crystal & system & theory & remark & result \\
\hline
elementary step CH$_{3}$OH* + * → CH$_{3}$* + OH* on Ru(10$\bar{1}$1) & - & harmonic transition-state theory on RPBE//rev-vdW-DF2 & - & log10 of the forward rate constant in s⁻¹ (200 °C) -2.8; log10 of the forward rate constant in s⁻¹ (300 °C) -0.1; log10 of the forward rate constant in s⁻¹ (400 °C) 1.8; log10 of the backward rate constant in s⁻¹ (300 °C, per site at unit coverages) -8.3; log10 of the reaction probability per collision from the gas (300 °C) -14.6 \\
dissociation of adsorbed BC into adsorbed B and C on the Al-terminated (100) surface of RuAl & - & harmonic transition-state theory on rev-vdW-DF2 & this method missed its lab check on barriers & log10 of the forward rate constant in s⁻¹ (200 °C) -8.7; log10 of the forward rate constant in s⁻¹ (300 °C) -5.0; log10 of the forward rate constant in s⁻¹ (400 °C) -2.3; log10 of the backward rate constant in s⁻¹ (300 °C, per site at unit coverages) 7.8 \\
O$_{2}$* ⟶ 2 O* on NbSi$_{2}$(10$\bar{1}$2) with Si termination & - & harmonic transition-state theory on optB88-vdW//rev-vdW-DF2 & the same calculation in rev-vdW-DF2 missed its lab check on barriers; it probably has a faster way to split; no saddle, as the path falls straight to the products & log10 of the forward rate constant in s⁻¹ (200 °C) 13.0; log10 of the forward rate constant in s⁻¹ (300 °C) 13.1; log10 of the forward rate constant in s⁻¹ (400 °C) 13.1; log10 of the reaction probability per collision from the gas (300 °C) 0.0 \\
the reaction O2* → 2 O* on Rh(111) precovered with 1.3 acac per nm² & 1.57 nm² cell, acac: acetylacetonate & harmonic transition-state theory on optB88-vdW//rev-vdW-DF2 & the same calculation in rev-vdW-DF2 missed its lab check on clean surfaces' barriers & log10 of the forward rate constant in s⁻¹ (200 °C) 12.7; log10 of the forward rate constant in s⁻¹ (300 °C) 12.8; log10 of the forward rate constant in s⁻¹ (400 °C) 12.8; log10 of the backward rate constant in s⁻¹ (300 °C, per site at unit coverages) -10.0 \\
loss of one H atom from adsorbed MoHI$_{3}$ to the Mo(110) surface, leaving MoI$_{3}$* and H* & - & harmonic transition-state theory on RPBE//rev-vdW-DF2 & - & log10 of the forward rate constant in s⁻¹ (200 °C) 10.1; log10 of the forward rate constant in s⁻¹ (300 °C) 10.7; log10 of the forward rate constant in s⁻¹ (400 °C) 11.1 \\
C$_{2}$H$_{2}$(ads) → 2 CH(ads) on Mo$_{3}$Si(110) with Si termination & - & harmonic transition-state theory on rev-vdW-DF2 & this method missed its lab check on barriers & log10 of the forward rate constant in s⁻¹ (200 °C) 3.9; log10 of the forward rate constant in s⁻¹ (300 °C) 5.6; log10 of the forward rate constant in s⁻¹ (400 °C) 6.8; log10 of the backward rate constant in s⁻¹ (300 °C, per site at unit coverages) 7.8; log10 of the reaction probability per collision from the gas (300 °C) 0.0 \\
dissociation of adsorbed HCN into CH* and N* on Si-terminated C54 TiSi$_{2}$(111) & - & harmonic transition-state theory on optB88-vdW//rev-vdW-DF2 & the same calculation in rev-vdW-DF2 missed its lab check on barriers & log10 of the forward rate constant in s⁻¹ (200 °C) 2.2; log10 of the forward rate constant in s⁻¹ (300 °C) 4.1; log10 of the forward rate constant in s⁻¹ (400 °C) 5.5; log10 of the backward rate constant in s⁻¹ (300 °C, per site at unit coverages) -3.4; log10 of the reaction probability per collision from the gas (300 °C) 0.0 \\
elementary step CH$_{3}$CO* + * → CH$_{3}$* + CO* on Ir(111) & - & harmonic transition-state theory on RPBE//rev-vdW-DF2 & - & log10 of the forward rate constant in s⁻¹ (200 °C) -0.3; log10 of the forward rate constant in s⁻¹ (300 °C) 2.0; log10 of the forward rate constant in s⁻¹ (400 °C) 3.7; log10 of the backward rate constant in s⁻¹ (300 °C, per site at unit coverages) -5.1 \\